Calculated properties

LC-ωPBE run on Si DB (back bonds: 2 Ge, 1 O) near the HfO2/SiO2/Si0.75Ge0.25(001) interface (Si0.75Ge0.25 pseudomorphic to Si), 0.4 Å into the Si0.75Ge0.25 from interface 4, the lower (001) face of Si0.75Ge0.25 against SiO2, total charge 0, reaction: among the atoms of Si• + H2S, a step that breaks Hf-S and forms Si-S and Hf-H (remark: one path at one site in one model; not checked against measurements) finished: energy of the final state relative to the initial state = 0.60 eV
HSE06 on r2SCAN geometries run on non-crystalline In–Ga–Zn oxide with [In]:[Ga]:[Zn] = 5:1:3, In atom (neighbours O at 2.07, 2.08, 2.12 and 2.15 Å; nearest metal Zn at 3.04 Å; 2.39 Å from the defect) at an O vacancy (charge +2; the missing O was bonded to 2 In and 1 Zn; nearest metals Zn at 2.0 Å, In at 2.4 Å, In at 2.5 Å, In at 3.4 Å and In at 3.5 Å) (remark: such values missed their lab check, which had only other elements; a learned potential made the glass) finished: ¹¹⁵In C_Q = 343 MHz, electric field gradient asymmetry parameter = 0.57
transition-state theory on optB88-vdW//r2SCAN+rVV10 run on O-covered TiN(111) (1 ML O in the sites the next N layer would occupy), 1/3 of the O carrying H, reaction OH* + AcOH → OAc* + H2O (AcOH = acetic acid), 0.93 nm² cell, gas at 10 Pa (remark: r2SCAN+rVV10 missed its lab check on sticking probabilities; a lower path may exist; the saddle may be that of another motion) finished: log₁₀ of the net reaction rate per surface site (s⁻¹) at 150 °C, side reactions ignored = -20.2, log₁₀ of the net reaction rate per surface site (s⁻¹) at 250 °C, side reactions ignored = -16.5, log₁₀ of the net reaction rate per surface site (s⁻¹) at 350 °C, side reactions ignored = -14.0, log₁₀ of the net reaction rate per surface site (s⁻¹) at 450 °C, side reactions ignored = -12.1
HISS run on zinc-blende GeSi, vacancy on the germanium sublattice (V(Ge)), an ordered alloy, net spin 2 μB at charge -2 and 1 μB at charge -3 (remark: the same atoms are lower as another defect; the spin is unsure; it has rearranged away from the named sites; such values missed their lab check) finished: reorganization energy in charge state -3, from the optimized geometry of charge state -2 = 0.98 eV